Simulation summary

When Sr2Ag2O5 (P42/m) is calculated with r²SCAN, the formation energy from the elements is -1.46 eV atom⁻¹. When Ba₁₂HgPt₅O₁₈ (P1̄, no. 2) is calculated with HSE, the theoretical energy band gap is 1.21 eV. When CoMoN₂ (P6₃/mmc, no. 194) is calculated with r²SCAN, the elastic shear modulus is 134 GPa and the tensile modulus is 346 GPa. We ran r2SCAN+U+rVV10 on a (101)-oriented Cu₂InO₄ surface (I4₁/a, no. 88) (remark: may be polar) and found that its surface formation energy is 1.67 J m⁻². When Nb₄Ir₃B₆ (P6̄m2, no. 187) (without spin polarization) is calculated with r²SCAN, the theoretical energy band gap is 0.00 eV. When KTaO3 (Pm-3m) is calculated with r2SCAN+rVV10, the net magnetization is 0.00 μB per atom. We ran HSE on orthorhombic LaScO₃ and found that its net magnetization is 0.00 μB per atom. When CsHf₈Nb₈Si₁₆Sb₉Te₇ (P4mm, no. 99) is calculated with r2SCAN+rVV10, the elongation ratio of the Wulff shape is 1, the flatness of the equilibrium crystal shape is 6.93, the percentage area of the main crystallographic form in the equilibrium habit is 76 %, the weighted surface energy γ̄ (Wulff shape) is 0.42 J m⁻², the formation energy ΔE_f for a 5 nm crystallite is -0.486 eV atom⁻¹ and the particle sphericity from the Wulff construction is 0.54. We ran r²SCAN on a (131)-oriented PdAl₃ surface (Cmcm, no. 63) and found that its surface formation energy is 1.12 J m⁻². We ran a learned potential, on slabs that it relaxed and DFT didn't on LiLa₂I₃ (I4/mmm, no. 139) (face: (0 0 1)) and found that its area-weighted surface energy of the Wulff shape (MLIP-relaxed slabs, no DFT relaxation) is 0.32 J m⁻², its fractional contribution of the dominant facet family to the Wulff surface area, using MLFF-relaxed rather than DFT-relaxed slabs is 44 %, its equilibrium morphology flatness from MLFF-optimised slabs without DFT re-optimisation is 2, its Wulff shape elongation (MLIP-relaxed slabs, no DFT relaxation) is 1, its ECS sphericity from MLFF-relaxed slabs without DFT relaxation is 0.85 and its Wulff area fraction of {001} from slabs relaxed with a machine-learned potential and not with DFT is 40 %. When MnSn2S2Cl2 (C2/m) is calculated with HSE, the theoretical energy band gap is 2.45 eV. We ran r²SCAN on WNiSi (Pnma, no. 62) and found that its net magnetization is 0.00 μB per atom. We ran r²SCAN on Nb₃Cu (P4/nmm, no. 129) and found that its formation energy from the elements is 0.03 eV atom⁻¹. We ran HSE on YBi₃O₆ (Ia3̄, no. 206) and found that its theoretical energy band gap is 3.57 eV. We ran r²SCAN on Au6AlSe2 (P21/m) and found that its volume per atom is 20.9 A^3/atom. When CsNaSiAs2 (Fddd) is calculated with r²SCAN, the theoretical energy band gap is 1.58 eV.